Computed values

InBN₂ (space group P4̄m2), uniaxial strain ∥ [110]: +1% / PBE / cell volume per atom: 10.2 A^3/atom
SbAs₇ (space group Pm), +1.5% (100) biaxial strain / PBE+D3(BJ) / strain energy: 2.419 meV atom⁻¹ / mean biaxial stress (tension positive): 1.153 GPa
Co₃PtSi₈ (space group Pmmm) / GFN1-xTB (tight binding) (remark: without LO-TO splitting) / ω_max(Γ): 404 cm-1
W₄MoC₅ (space group Cm), uniaxial strain ∥ [010]: -2% / MACE-MPA-0 (machine-learned potential) / cell volume per atom: 10.1 A^3/atom